Simulation summary

Ge2NbF9 (space group P-3c1) was studied in HSE06, where its calculated minimum direct energy gap equals 4.39 eV and its calculated SOC-corrected band gap equals 4.36 eV.
Within r²SCAN, Hf2V3Si (space group P63/mmc) is found to have a maximum local magnetic moment of 1.26 μB, a magnetisation μ0M of 0.13 T, an absolute DOS spin polarization at EF of 19 % and an energy advantage of parallel spin alignment over the best alternative arrangement of -31 meV per magnetic atom.
Y3WO7 (space group Cmcm) was studied in r2SCAN+U, where its rigidity modulus equals 69 GPa and its Young's modulus of elasticity equals 183 GPa.
Within r²SCAN, copper(I) antimonide (space group Cmcm) is found to have a heat of formation of 0.04 eV atom⁻¹. Experiment gives Cu3Sb (phase not stated) a formation enthalpy of -2.5 kcal/mol (298 K).
Within r2SCAN+rVV10, ordered AlAs0.2P0.8 (space group Cmc2_1) is found to have a crystal density of 2.65 g/cm³, a signed distance to the hull of all other phases (positive above) of 7 meV per atom and a crystal binding energy relative to isolated atoms of 4.29 eV atom⁻¹.
Ba3In2Sn2Br2 (space group P6_3/mmc) was studied in PBEsol, where its crystal density equals 5.59 g/cm³, its signed distance to the hull of all other phases (positive above) equals 31 meV per atom and its electronic density of states at the Fermi level N(EF) equals 0.08 per eV per atom.
Cs6Pb5InBr18 (space group P-1) was studied in r2SCAN+rVV10, where its signed distance to the hull of all other phases (positive above) equals 21 meV per atom.
The (0001) surface of IrBi2 (space group P31m) (slab: large) was studied in r²SCAN, where its H adsorption energy (r2SCAN) equals -0.03 eV, its CO adsorption energy using the regularized-restored SCAN (r²SCAN) functional equals -0.33 eV and its E_ads(H) − E_ads(CO) (r²SCAN) equals 0.30 eV.